Calculated properties

| crystal | symmetry | case | functional | remark | reciprocal of the direction-averaged inverse hole effective mass [m_e] |
|---|---|---|---|---|---|
| BeHg3Te3S | R3m | - | TASK | - | 0.185 |
| ordered In0.8Al0.2P0.8Sb0.2 | Imm2 | P = 4 GPa | DFT-r2SCAN | doubtful | 0.221 |